{"compound": "two-step thermal ALD cycle Ni(dmap)2 → SiH(CH₃)₃ depositing Ni on Ni(111)", "system": "doses: 10 Pa for 2 s then 100 Pa for 10 s, with 5 s purges, dmap: 1-dimethylamino-2-propoxide", "method": "a mean-field microkinetic model on r2SCAN+rVV10//rev-vdW-DF2 (worse than guessing on published processes)", "remark": "this model missed its lab check; the model has no sink for the precursor's carbon, so any that stays limits growth; no growth of Ni, with solid C favoured; that may be false, as this functional puts deposition too far uphill", "net Ni deposition per ALD cycle at 200 °C [atoms/nm²]": 0.00, "net Ni deposition per ALD cycle at 300 °C [atoms/nm²]": 0.00, "net Ni deposition per ALD cycle at 400 °C [atoms/nm²]": 0.00}